Simulation summary

amorphous InGaO_x (In/Ga = 1/2), O atom (bonded to 1 In and 2 Ga at 1.87 to 2.12 Å), quenched sample no. 8, free of defects by HSE06 on r²SCAN geometries (remark: such values missed their lab check; a learned potential made the glass) → ¹⁷O C_Q 5.35 MHz
amorphous mixed oxide of indium, gallium and zinc in the atomic proportions 5:1:6, O atom (bonded to 3 In; 3.11 Å from the defect) at an O vacancy holding two H (charge +2; as one H on metal and a hydroxyl; the missing O was bonded to 2 In and 1 Ga; nearest metals Ga at 1.8 Å, In at 2.3 Å, In at 2.4 Å, Zn at 3.4 Å and Zn at 3.7 Å) by HSE06 on r²SCAN geometries (remark: such values missed their lab check; a learned potential made the glass) → ¹⁷O C_Q 5.75 MHz
amorphous mixed oxide of indium, gallium and zinc in the atomic proportions 4:1:1, O atom (bonded to 4 In; 3.61 Å from the defect) at an O vacancy holding one H (charge -1; as H on metal; the missing O was bonded to 4 In; nearest metals In at 1.9 Å, In at 1.9 Å, In at 2.2 Å, In at 2.7 Å and In at 3.9 Å) by HSE06 on r²SCAN geometries (remark: such values missed their lab check; a learned potential made the glass; it may ionize in a larger cell; metals trap two of the electrons, and in HSE06 such forms are almost never as stable as charge +1) → ¹⁷O C_Q 1.85 MHz
amorphous GaZnO_x (Ga/Zn = 1/2), O atom (bonded to 3 Zn; 2.81 Å from the defect) at interstitial H (charge -1; as a hydroxyl; nearest metals Ga at 2.5 Å, Zn at 2.6 Å, Zn at 2.7 Å, Zn at 2.8 Å and Ga at 2.8 Å) by DFT-r2SCAN (remark: such values missed their lab check; a learned potential made the glass; metals trap two of the electrons, and in HSE06 such forms are almost never as stable as charge +1) → ¹⁷O C_Q 4.21 MHz, EFG asymmetry parameter η 0.48
amorphous mixed oxide of indium, gallium and zinc in the atomic proportions 1:4:1, O atom (bonded to 2 Ga and 1 Zn; 3.13 Å from the defect) at an O vacancy (charge 0; the missing O was bonded to 1 Ga and 2 Zn; nearest metals Zn at 1.5 Å, Ga at 1.7 Å, Zn at 1.9 Å, Ga at 3.2 Å and In at 3.6 Å) by DFT-r2SCAN (remark: such values missed their lab check; a learned potential made the glass; includes a lasting rearrangement of the glass) → ¹⁷O C_Q 5.76 MHz, EFG asymmetry parameter η 0.77
amorphous GaZnO_x (Ga/Zn = 1/5), O atom (bonded to 1 Ga and 3 Zn; 3.87 Å from the defect) at an O vacancy with one H 2.8 Å away (charge -1; as H on metal; the missing O was bonded to 1 Ga and 2 Zn; the metals nearest to the vacant site are Zn at 1.5 Å, Ga at 1.6 Å, Zn at 1.9 Å, Zn at 3.2 Å and Zn at 3.5 Å) by LAK on r²SCAN geometries (remark: such values missed their lab check; a learned potential made the glass; metals trap two of the electrons, and in HSE06 such forms are almost never as stable as charge +1) → ¹⁷O C_Q 2.45 MHz
amorphous mixed oxide of indium, gallium and zinc in the atomic proportions 3:1:1, O atom (bonded to 3 In and 1 Ga at 2.05 to 2.28 Å), quenched sample no. 7, free of defects by HSE06 on r²SCAN geometries (remark: such values missed their lab check; a learned potential made the glass) → ¹⁷O C_Q -2.08 MHz
amorphous InGaO_x (In/Ga = 2/1), O atom (bonded to 2 In and 1 Ga at 1.86 to 2.21 Å), quenched sample no. 5, free of defects by HSE06 on r²SCAN geometries (remark: such values missed their lab check; a learned potential made the glass; the sign means little, as η is near 1) → ¹⁷O C_Q 5.61 MHz
amorphous InZnO_x (In/Zn = 2/1), O atom (bonded to 3 In and 1 Zn; to 2 In and 2 Zn without the defect; 2.80 Å from the defect) at an O vacancy holding one H (charge -1; as H on metal; the missing O was bonded to 2 In and 2 Zn; nearest metals Zn at 1.8 Å, In at 1.8 Å, Zn at 2.3 Å, In at 2.3 Å and Zn at 3.3 Å) by DFT-r2SCAN (remark: such values missed their lab check; a learned potential made the glass; the structure isn't a minimum in HSE06; it may ionize in a larger cell; metals trap two of the electrons, and in HSE06 such forms are almost never as stable as charge +1) → ¹⁷O C_Q 3.19 MHz, EFG asymmetry parameter η 0.66
amorphous mixed oxide of indium, gallium and zinc in the atomic proportions 3:1:2, O atom (bonded to 1 In, 1 Ga and 2 Zn; 3.87 Å from the defect) at interstitial H (charge -1; as H on metal; nearest metals Ga at 1.7 Å, In at 1.9 Å, In at 2.3 Å, Zn at 3.2 Å and Ga at 3.5 Å) by LAK on r²SCAN geometries (remark: such values missed their lab check; a learned potential made the glass; usually not the lowest form at this charge) → ¹⁷O C_Q 2.02 MHz
amorphous mixed oxide of indium, gallium and zinc in the atomic proportions 2:3:1, O atom (bonded to 1 In, 1 Ga and 1 Zn; 3.68 Å from the defect) at interstitial H (charge -1; as a hydroxyl; nearest metals Ga at 2.6 Å, Ga at 2.6 Å, Ga at 2.8 Å, Ga at 3.4 Å and Zn at 3.4 Å) by HSE06 on r²SCAN geometries (remark: such values missed their lab check; a learned potential made the glass; it may ionize in a larger cell; metals trap two of the electrons, and in HSE06 such forms are almost never as stable as charge +1) → ¹⁷O C_Q 4.60 MHz
amorphous mixed oxide of indium, gallium and zinc in the atomic proportions 10:1:1, O atom (bonded to 4 In at 2.17 to 2.40 Å), quenched sample no. 7, free of defects by HSE06 on r²SCAN geometries (remark: such values missed their lab check; a learned potential made the glass) → ¹⁷O C_Q 1.63 MHz
amorphous In-Ga-Zn oxide (In:Ga:Zn = 1:3:6), O atom (bonded to 1 In and 3 Zn; 3.61 Å from the defect) at an O vacancy (charge 0; the missing O was bonded to 1 Ga and 3 Zn; nearest metals Ga at 1.4 Å, Zn at 1.7 Å, Zn at 1.8 Å, Zn at 2.5 Å and Zn at 3.5 Å) by DFT-r2SCAN (remark: such values missed their lab check; a learned potential made the glass) → ¹⁷O C_Q -2.74 MHz, EFG asymmetry parameter η 0.35
amorphous InZnO_x (In/Zn = 1/1), O atom (neighbours Zn at 1.92 Å (which has 4 O), Zn at 1.98 Å (4 O), In at 2.12 Å (5 O), In at 2.53 Å (5 O); 2.38 Å from the defect) at an O vacancy with one H 4.1 Å away (charge -1; as H on metal; the missing O was bonded to 2 In and 2 Zn; the metals nearest to the vacant site are Zn at 1.6 Å, In at 1.8 Å, In at 2.5 Å, In at 3.1 Å and Zn at 3.3 Å) by DFT-r2SCAN (remark: such values missed their lab check; a learned potential made the glass; metals trap two of the electrons, and in HSE06 such forms are almost never as stable as charge +1) → ¹⁷O C_Q 2.76 MHz, EFG asymmetry parameter η 0.58
amorphous mixed oxide of indium, gallium and zinc in the atomic proportions 2:1:3, O atom (of a hydroxyl; neighbours Zn at 2.05 Å (which has 4 O), In at 2.16 Å (5 O), In at 2.51 Å (6 O); H at 0.988 Å; 0.99 Å from the defect) at two interstitial H from a split H2 (charge 0; as one H on metal and a hydroxyl; the metals nearest to either H are Zn at 1.7 Å, Zn at 1.8 Å, Zn at 2.2 Å, In at 2.6 Å and In at 2.8 Å) by HSE06 on r²SCAN geometries (remark: such values missed their lab check; a learned potential made the glass) → ¹⁷O C_Q -4.54 MHz, EFG asymmetry parameter η 0.42
amorphous InZnO_x (In/Zn = 1/5), O atom (neighbours Zn at 1.90 Å (which has 4 O), Zn at 1.93 Å (4 O), Zn at 1.97 Å (3 O), In at 2.22 Å (6 O); 3.11 Å from the defect) at interstitial H (charge -1; as H on metal; nearest metals Zn at 1.6 Å, In at 1.9 Å, Zn at 2.2 Å, Zn at 3.1 Å and In at 3.2 Å) by LAK on r²SCAN geometries (remark: such values missed their lab check; a learned potential made the glass; usually not the lowest form at this charge; includes a lasting rearrangement of the glass) → ¹⁷O C_Q -1.99 MHz, EFG asymmetry parameter η 0.76
amorphous GaZnO_x (Ga/Zn = 2/1), O atom (bonded to 2 Ga and 1 Zn; 2.69 Å from the defect) at an O vacancy (charge 0; the missing O was bonded to 3 Ga; nearest metals Ga at 1.3 Å, Ga at 1.8 Å, Ga at 2.9 Å, Zn at 3.4 Å and Ga at 3.5 Å) by DFT-r2SCAN (remark: such values missed their lab check; a learned potential made the glass; includes a lasting rearrangement of the glass; the sign means little, as η is near 1) → ¹⁷O C_Q -5.00 MHz, EFG asymmetry parameter η 0.91
amorphous In-Ga oxide (In:Ga = 1:5), O atom (bonded to 3 Ga at 1.82 to 1.89 Å) (the higher in coupling of 2 such), defect-free, quenched sample 8 by DFT-r2SCAN (remark: such values missed their lab check; a learned potential made the glass) → ¹⁷O C_Q 6.07 MHz, EFG asymmetry parameter η 0.19
amorphous InGaO_x (In/Ga = 1/1), O atom (bonded to 1 In and 2 Ga; 2.75 Å from the defect) at interstitial H (charge +1; as a hydroxyl; nearest metals Ga at 2.4 Å, Ga at 2.4 Å, In at 2.8 Å, In at 2.9 Å and Ga at 3.0 Å) by LAK on r²SCAN geometries (remark: such values missed their lab check; a learned potential made the glass; includes a lasting rearrangement of the glass) → ¹⁷O C_Q 5.15 MHz
amorphous InZnO_x (In/Zn = 5/1), O atom (bonded to 3 In; 3.53 Å from the defect) at interstitial H (charge +1; as a hydroxyl; nearest metals Zn at 2.5 Å, In at 2.6 Å, In at 2.7 Å, In at 2.9 Å and In at 3.1 Å) by HSE06 on r²SCAN geometries (remark: such values missed their lab check; a learned potential made the glass) → ¹⁷O C_Q 3.39 MHz
Ga2O3 with an amorphous structure, O atom (bonded to 3 Ga at 1.82 to 1.93 Å) (the 2nd highest in coupling of 3 such), quenched sample no. 5, free of defects by HSE06 on r²SCAN geometries (remark: such values missed their lab check; a learned potential made the glass) → ¹⁷O C_Q 5.54 MHz
amorphous mixed oxide of indium, gallium and zinc in the atomic proportions 3:2:1, O atom (bonded to 2 In and 1 Ga; 3.08 Å from the defect) at an O vacancy holding one H (charge +1; as H on metal; the missing O was bonded to 1 In, 1 Ga and 1 Zn; nearest metals Ga at 1.7 Å, In at 2.0 Å, Zn at 3.2 Å, Ga at 3.2 Å and In at 3.7 Å) by DFT-r2SCAN (remark: such values missed their lab check; a learned potential made the glass; includes a lasting rearrangement of the glass) → ¹⁷O C_Q 3.56 MHz, EFG asymmetry parameter η 0.68
amorphous GaZnO_x (Ga/Zn = 1/1), O atom (of a hydroxyl; neighbours Ga at 1.93 Å (which has 5 O), Zn at 2.04 Å (5 O); H at 0.984 Å; 0.98 Å from the defect) at interstitial H (charge -1; as a hydroxyl; nearest metals Zn at 2.6 Å, Ga at 2.6 Å, Zn at 2.7 Å, Zn at 2.8 Å and Ga at 2.9 Å) by HSE06 on r²SCAN geometries (remark: such values missed their lab check; a learned potential made the glass; metals trap two of the electrons) → ¹⁷O C_Q -5.23 MHz, EFG asymmetry parameter η 0.80
amorphous GaZnO_x (Ga/Zn = 5/1), O atom (bonded to 3 Ga; 3.89 Å from the defect) at an O vacancy with one H 2.4 Å away (charge -1; as H on metal; the missing O was bonded to 2 Ga and 1 Zn; the metals nearest to the vacant site are Ga at 1.5 Å, Zn at 1.7 Å, Ga at 2.1 Å, Ga at 2.6 Å and Ga at 2.9 Å) by LAK on r²SCAN geometries (remark: such values missed their lab check; a learned potential made the glass; metals trap two of the electrons) → ¹⁷O C_Q 5.20 MHz